Simulation summary

Calculations on monoclinic SnPTe3 (space group Pc, no. 7) with r²SCAN+rVV10 yield a hole effective mass along the b axis of 0.69 mₑ, a mh* (18° from c*) of 0.87 mₑ and a hole effective mass at 18° from the a axis of 2.4 mₑ. With r²SCAN+rVV10, we obtain for C14H18Cu2N2O14 (space group P-1) an effective hole mass 18° away from the [1−10] direction of 16 mₑ. Calculations on monoclinic CsCu2BrCl2 (space group P2_1/m, no. 11) with r²SCAN+rVV10 yield a m* of holes at 7° from the c-axis of 4.3 mₑ, a hole effective mass along the b axis of 7.9 mₑ and a mh at 7° to the (100) plane normal of 12 mₑ. Calculations on orthorhombic CaGa2Te4 (space group Cccm, no. 66) with r²SCAN+rVV10 yield a hole effective mass along the b axis of 0.35 mₑ, a hole effective mass along [100] of 0.64 mₑ and a hole eff. mass (c direction) of 0.71 mₑ. Calculations on rhombohedral KLaTeS (space group R3m, no. 160) with r²SCAN+rVV10 yield a hole effective mass in the ab plane of 0.75 mₑ and a hole eff. mass (c direction) of 4.6 mₑ. With r²SCAN+U, we obtain for monoclinic YVF7 (space group P2_1/c, no. 14) a hole effective mass along the b axis of 4.1 mₑ and a hole eff. mass (c direction) of 9.8 mₑ. With r2SCAN, we obtain for monoclinic Ca2ZrTiN4 (space group P2/m, no. 10) a hole effective mass at 8° from the a axis of 0.32 mₑ, a hole effective mass along the b axis of 0.45 mₑ and a mh* (8° from c*) of 0.95 mₑ. Calculations on monoclinic La4CoO8 (space group C2/c, no. 15) with r²SCAN+U yield a m* of holes at 3° from the c-axis of 3.1 mₑ, a mh at 3° to the (100) plane normal of 4.8 mₑ and a hole effective mass along the b axis of 5.0 mₑ. Calculations on neptunocene (C16H16Np) with r²SCAN+rVV10 yield a hole effective mass along the b axis of 3.3 mₑ, a m* of holes at 13° from the c-axis of 4.0 mₑ and a mh at 13° to the (100) plane normal of 9.9 mₑ. With r²SCAN+rVV10, we obtain for tetragonal Ra2TeF2 (space group I4/mmm, no. 139) a hole effective mass in the ab plane of 0.59 mₑ. With r²SCAN+rVV10, we obtain for hexagonal ZrSe2 (space group P6_3/mmc, no. 194) a hole effective mass in the ab plane of 1.9 mₑ and a hole eff. mass (c direction) of 0.16 mₑ. With r²SCAN+U+rVV10, we obtain for RbLiFeBr4 (space group I-4) a hole effective mass in the ab plane of 5.7 mₑ. Calculations on hexagonal BiCuO2 (space group P6_3/mmc, no. 194) with r2SCAN yield a hole effective mass in the ab plane of 2.7 mₑ and a hole eff. mass (c direction) of 0.89 mₑ. With r2SCAN, we obtain for monoclinic CaPd2F6 (space group C2/c, no. 15) a hole effective mass along the b axis of 1.1 mₑ and a hole eff. mass (c direction) of 2.9 mₑ. Calculations on hexagonal LiBaP (space group P-6m2, no. 187) with r²SCAN+rVV10 yield a hole effective mass in the ab plane of 1.4 mₑ and a hole eff. mass (c direction) of 0.12 mₑ. With r²SCAN+rVV10, we obtain for monoclinic Li2In2TeSe3 (space group C2, no. 5) a hole effective mass at 17° from the a axis of 0.33 mₑ, a hole effective mass along the b axis of 1.1 mₑ and a mh* (17° from c*) of 4.1 mₑ. With r²SCAN+U, we obtain for monoclinic Bi2CoMnO6 (space group C2/c, no. 15) a mh* (5° from c*) of 2.4 mₑ, a hole effective mass at 5° from the a axis of 3.9 mₑ and a hole effective mass along the b axis of 5.8 mₑ. Calculations on triclinic CeSe4Br6 (space group P-1, no. 2) with r²SCAN+rVV10 yield a m* of holes at 2° from the c-axis of 1.1 mₑ, a mh* (3° from b*) of 4.7 mₑ and a hole effective mass at 11° from the a axis of 7.9 mₑ. Calculations on monoclinic Cs3KTh2S6 (space group C2/m, no. 12) with r²SCAN+rVV10 yield a hole effective mass along the b axis of 1.0 mₑ and a hole eff. mass (c direction) of 2.8 mₑ. With r²SCAN+U, we obtain for monoclinic K2MoF5 (space group C2/c, no. 15) a hole effective mass along the b axis of 19 mₑ. With r²SCAN+rVV10, we obtain for rhombohedral As2SeS2 (space group R-3m, no. 166) a hole effective mass in the ab plane of 0.59 mₑ and a hole eff. mass (c direction) of 0.52 mₑ. Calculations on triclinic VN3S2Cl2 (space group P-1, no. 2) with r²SCAN+rVV10 yield an effective hole mass 7° away from the [011] direction of 2.7 mₑ, an effective hole mass 21° away from the [1−11] direction of 5.4 mₑ and an effective hole mass 19° away from the [11−1] direction of 7.2 mₑ. With r²SCAN+U, we obtain for orthorhombic Mg14ZnCrO16 (space group Pmmm, no. 47) a hole effective mass along [100] of 3.0 mₑ and a hole eff. mass (c direction) of 44 mₑ. Calculations on trigonal Mn2Ru(CN)6 (space group P-31m, no. 162) with r2SCAN yield a hole effective mass in the ab plane of 3.6 mₑ and a hole eff. mass (c direction) of 1.2 mₑ. Calculations on NiSc2SnO6 (space group R3) with r²SCAN+U yield a hole effective mass in the ab plane of 12 mₑ and a hole eff. mass (c direction) of 6.7 mₑ. Calculations on monoclinic RbIF4 (space group C2/c, no. 15) with r2SCAN yield a hole effective mass along the b axis of 2.3 mₑ and a hole eff. mass (c direction) of 7.1 mₑ. With r2SCAN, we obtain for monoclinic Na4IrSbO6 (space group C2, no. 5) a hole effective mass along the b axis of 7.1 mₑ, an effective hole mass 4° away from the [10−1] direction of 7.4 mₑ and an effective hole mass 2° away from the [101] direction of 11 mₑ. With r2SCAN, we obtain for tetragonal PbCdF4 (space group P4/mmm, no. 123) a hole effective mass in the ab plane of 3.6 mₑ and a hole eff. mass (c direction) of 1.6 mₑ. With r²SCAN+U, we obtain for rhombohedral KU(PO4)2 (space group R-3, no. 148) a hole effective mass in the ab plane of 49 mₑ. With r²SCAN+rVV10, we obtain for monoclinic C10H8N4O14SYb2 (space group C2/c, no. 15) a hole eff. mass (c direction) of 2.2 mₑ, a hole effective mass along the b axis of 7.0 mₑ and a mh* normal to the bc plane of 39 mₑ. Calculations on monoclinic Li2Cu2PaTe4 (space group C2/m, no. 12) with r²SCAN+rVV10 yield a hole effective mass along the b axis of 0.42 mₑ, a hole eff. mass (c direction) of 0.58 mₑ and a mh* normal to the bc plane of 31 mₑ. With r²SCAN+U, we obtain for rhombohedral K3Cr(OH)6 (space group R-3c, no. 167) a hole effective mass in the ab plane of 35 mₑ and a hole eff. mass (c direction) of 48 mₑ.